Simulation summary

Crystal & Space group & Functional & Mean atomic volume [A^3/atom] \\
\hline
Ni3Sn-type LaAl3 & - & DFT-r2SCAN & 22 \\
NiPt5Co2 & I4/mmm & EAM (force field) & 13 \\